Computed values

crystal; space group; case; functional; remark; result
alpha-Ge; -; C-Bi pair (C_Ge–Bi_Ge), at the measured lattice, charge 0, spin 1/2, about C3v symmetry, nucleus: Ge with 4 Ge at 2.45 Å, 10.5 Å from the atom with the most spin, mean of 3 alike; DFT-HSE06; the isotropic part lacks core polarization; "isotropic ⁷³Ge hyperfine constant -6.51 MHz; ⁷³Ge anisotropic hf coupling A_aniso (A∥ = A_iso + 2A_aniso) -0.26 MHz"
the aqueous cleavage of the Si-N bond of SiF3-N(SiH3)2 (a cluster model of silicon nitride) by HF2⁻; -; no further explicit waters, etchant at 1 mol/L, associative path; ωB97M-V/SMD//B3LYP-D4; "this method missed its lab check; with so few waters the barrier may be far off; ωB97M-V's Si-N barriers are far below those from measured etch rates"; "gas-phase electronic contribution to ΔG‡ at 25 °C 98.7 kJ/mol; continuum solvation component of the Gibbs free energy barrier at 25 °C -44.8 kJ/mol; zero-point component ΔE_ZPE of the Gibbs activation energy at 25 °C -6.2 kJ/mol; thermal enthalpy contribution to the Gibbs free energy of activation at 25 °C -2.7 kJ/mol; activation entropy term −TΔS‡ at 25 °C 7.4 kJ/mol"
ZrN; Fm-3m, cubic; Nb_i migration; DFT-r2SCAN; -; "QTAIM charge of Nb in the ground-state configuration 0.72 e; local magnetic moment on Nb in the most stable configuration 0 μB; relaxation volume in the lowest-energy state 26.6 Å^3; closest Nb-N contact in the lowest-energy structure 2.06 Å; closest Nb-Zr contact in the lowest-energy structure 2.22 Å"
gaseous ZnMe(hfac); -; name: (hexafluoroacetylacetonato)(methyl)zinc; G0W0@ωB97X-D3(BJ)//ωB97X-D3(BJ); not checked against measurements; "binding energy of occupied level 14, counted from the highest, with levels of like energy grouped 17.2 eV; binding energy of occupied level 15, counted from the highest, with levels of like energy grouped 17.2 eV; binding energy of occupied level 16, counted from the highest, with levels of like energy grouped 17.3 eV; binding energy of occupied level 17, counted from the highest, with levels of like energy grouped 17.3 eV; binding energy of occupied level 18, counted from the highest, with levels of like energy grouped 17.3 eV; binding energy of occupied level 19, counted from the highest, with levels of like energy grouped 18.3 eV"
a 3-atom Ni cluster on Ir(111); -; lowest form found, unreacted with the surface; r2SCAN+rVV10; this method missed its lab check; "energy per atom to break the cluster up completely into isolated adatoms on the surface 0.24 eV; E_(N−1) + E_1 − E_N (adsorbed clusters and isolated adatom) 0.58 eV; energy per atom above the bulk-metal reference 0.54 eV; binding energy per atom relative to free atoms (positive = bound) 4.30 eV"
substitutional Zn–V_Ni pair diffusion along the Σ3 (111)[1-10] symmetric tilt grain boundary in CsCl-type NiAl; -; -; DFT-r2SCAN; "not checked against measurements; a lower path may exist"; "[1-10] migration barrier 2.59 eV; [11-2] migration barrier 2.59 eV; lowest-direction migration energy relative to bulk -0.23 eV; migration barrier in the easiest direction minus the bulk's, plus the segregation energy -0.95 eV"
a-SiO2 slab carrying 1.4 free OH per nm² of surface; -; etch step (*O)3SiF + H2O(g) → (*O)2SiF(OH) + *OH (H2O breaking the Si-O back bond), site: Si, initial bonds: F 1.58 Å, O 1.63 Å, O 1.63 Å, O 1.65 Å, bond broken: 1.65 Å, cell area: 1.45 nm²; HSE06-D3(BJ)//r2SCAN+rVV10; "r2SCAN+rVV10 missed its lab check on barriers; a higher saddle may lie on the way; one patch of a glass that a learned potential made; one site of one small amorphous model; the barrier may be largely the molecule's release from another site; the surface is metastable, as it has a lower form"; "activation barrier relative to the adsorbed reactants 1.37 eV; energy of the transition state with respect to the infinitely separated reactants 0.52 eV; E_a,rev 2.35 eV"
ordered In0.5Al0.5P; P-4m2, tetragonal; O interstitial; DD-RSH-CAM; -; "shortest O–P separation, defect charge 0 1.58 Å; shortest O–Al separation, defect charge -2 1.81 Å"
interstitial Rh in amorphous ZrO2; -; charge state +1, E_F at midgap, averaged over the lowest-energy site of each cell; DFT-r2SCAN; "not checked against measurements; a learned potential made the glass"; "E_sol (ref. bulk Rh) 1.50 eV; dissolution energy with respect to a free Rh atom -3.91 eV"
dissociation of adsorbed NH3 into adsorbed NH2 and H on O-precovered Rh(111) (11.9 O atoms per nm²); -; lateral cell area: 1.01 nm²; RPBE//rev-vdW-DF2; -; "activation barrier relative to the adsorbed reactant 2.24 eV; reverse activation energy relative to the separately adsorbed products 0.67 eV; E_TS relative to the gas-phase reactant 1.39 eV; transition-state destabilisation relative to the clean surface, both energies referenced to the gas (positive = less stable) 0.46 eV"
initially bare Si(100), with buckled dimers (p(2×2)), then modified (added Br: 1.7 per nm²); -; recoil ejection of SiBr from the surface, kick along the outward normal to the group SiBr as a whole, which has 3 Si-Si bonds to the surface and whose Si lies 2.08 Å below the highest atom, 1.18 nm² cell at 0 K; DFT-r2SCAN; this method missed its lab check on differences between elements' cohesive energies; energy cost of removing a neutral SiBr group with both fragment and surface held rigid 6.00 eV
zinc-blende ZnS; -; Al interstitial; G0W0@r2SCAN + r2SCAN relaxation energies; "a lower state may be missing; the guest may have taken a host atom's site; the host's gap may be too narrow; not converged with the cell's size; not checked against measurements"; E(1+/1−) - E_VBM 3.50 eV
adsorbed atomic I on Si-terminated CoSi2(111) precovered with CO at 3.6 × 10¹⁴ cm⁻²; -; lateral cell area: 1.12 nm²; rev-vdW-DF2; this method missed its lab check on clean surfaces; "E_ads (negative if bound) -2.29 eV; weakening of adsorption relative to the clean surface (positive if weaker) 0.23 eV"
initially bare AlN(10-10), after adsorbing 8.6 Cl per nm²; -; removal of one surface atom as AlCl3(g), 0.93 nm² cell; HSE06//r2SCAN+rVV10; "not checked against measurements; a rebuilt layer, which a real surface needn't reach; an upper bound"; energy of removal at the most favourable site found, using surface ligands where any are needed 2.64 eV
WO2Cl2 adsorbate on a tetragonal WSi2(112) slab with Si termination and a pre-existing H adlayer of 7.2 atoms nm⁻²; -; lateral cell area: 1.24 nm²; rev-vdW-DF2; the layer rearranges into a higher form than its reference, and a lower one may exist; "net Bader charge of the adsorbate -1.87 e; adsorption-induced work function change 0.21 eV; highest-frequency harmonic mode of the adsorbate 644 cm-1"
amorphous form of In2O3; -; "O atom (bonded to 4 In; 3.20 Å from the defect) at an O vacancy holding two H (charge +2; as one H on metal and a hydroxyl; the missing O was bonded to 4 In; nearest metals In at 2.1 Å, In at 2.1 Å, In at 2.4 Å, In at 2.6 Å and In at 3.5 Å)"; LAK on r2SCAN geometries; "such values missed their lab check; a learned potential made the glass"; ¹⁷O quadrupolar coupling constant C_Q -2.32 MHz
I-doped wurtzite CdSe (P6₃mc) with I on 2.78% of the Se sites (4.9×10²⁰ cm⁻³); -; neutral dopants in a periodic supercell, undoped r2SCAN+rVV10 lattice parameters; DFT-r2SCAN; not checked against measurements; spin-orbit correction to the Fermi energy measured from the conduction band minimum of the undoped host with rigid bands at the same electron density 0.002 eV
hexagonal BN; -; Mg-C pair (Mg_B–C_N), at the measured lattice, charge +1, spin 1/2, about Cs symmetry, nucleus: Mg with 3 N at 2.01 to 2.10 Å and 1 C at 2.10 Å, part of the defect, 2.01 Å from the atom with the most spin; DD-PBE0 on HSE06 geometries; -; "²⁵Mg quadrupolar coupling constant C_Q -13.4 MHz; N↑ − N↓ in the atom's Voronoi cell 0.006 electrons"
gas-phase dissociative electron attachment e⁻ + WCl5(NMe3) → WCl5⁻ + NMe3; -; -; r2SCAN-D4//ωB97X-D3(BJ); not checked against measurements; thermodynamic energy threshold E_thr at 0 K -2.13 eV
amorphous In-Ga-O with In:Ga = 1:5; -; O atom (bonded to 1 In and 3 Ga at 1.87 to 2.19 Å), quenched sample no. 8, free of defects; DFT-r2SCAN; "such values missed their lab check; a learned potential made the glass"; "¹⁷O quadrupolar coupling constant C_Q -1.52 MHz; asymmetry η_Q of the quadrupole coupling tensor 0.66"
elementary step SiH(CH3)3(ad) → Si(CH3)3(ad) + H(ad) on acac-modified Ru(0001) (ligand density 2.5 nm⁻²); -; 1.59 nm² cell, acac: acetylacetonate; rev-vdW-DF2; "this method missed its lab check on clean surfaces' barriers; the barrier may be far too high, as the top wasn't joined to the reactant; any barrier to entering the layer is left out; no saddle, as the path falls straight to the products"; peak energy of the proposed reaction pathway with respect to the gaseous reactant -0.03 eV
hydrolysis of the Ga–N bond in the GaN cluster model GaF2(H2O)-NHGa(OH)2(H2O) by H2O in aqueous solution; -; pure-water hydrolysis, 3 explicit water molecules added; PBE0-D3(BJ)/SMD//B3LYP-D4; "this method missed its lab check; the change with temperature is unreliable; the metal has fewer neighbors than in many solids, so may react far more easily than its film; the metal may hold too few waters; ωB97M-V's barriers on metals are below measured ones; forms with a further bridge, which can be much lower, were left out"; "log10 of the per-bond transition state theory rate in s⁻¹ at 80 °C in pure H2O 4.7; log10 of the per-bond transition state theory rate in s⁻¹ at 160 °C in pure H2O 4.5"
amorphous Nb2O5; -; reaction Nb-O + HF → Nb-F + H-O of one molecule with one Nb-O bond, mean over 3 typical bonds; r2SCAN+rVV10; "barely checked against measurements; a learned potential made the glass; probably about 0.2 eV too low, to judge by coupled cluster on molecules; the search is unsure in glasses with a metal; many such bonds gave no path; at some sites the attacked bond doesn't fully break; at some sites a higher saddle may lie on the way"; E(TS) − E(free molecule) − E(empty glass) 0.21 eV
pristine β-Si3N4(10-10); -; O atom (bonded to H and C, and to Si of the surface) of intact adsorbed MeOH, areal coverage of 0.76 per square nanometer; r2SCAN ΔSCF on r2SCAN+rVV10 geometries; not checked against measurements; "O 1s CLS (ref. O bonded to H and C in MeOH gas) 3.13 eV; initial-state part of the O 1s shift (relative to O bonded to H and C in gaseous MeOH) 4.90 eV; final-state (screening) part of the O 1s shift (relative to O bonded to H and C in gaseous MeOH) -1.77 eV"